Simulation summary

* bare W(110), reaction MoF6 → MoF6* (between the inhibitors) at a full inhibitor layer of pyridine (bound by pyridine → C5H4N* + ½ H2; 4.7 per nm²), less one molecule per cell,, 1.48 nm² cell: rev-vdW-DF2//r²SCAN+rVV10 (remark: not checked against measurements; the inhibitors move aside, over an unknown barrier; the top may be a constrained point on the way into the layer) apparent barrier (transition state vs. separated reactants) -1.74 eV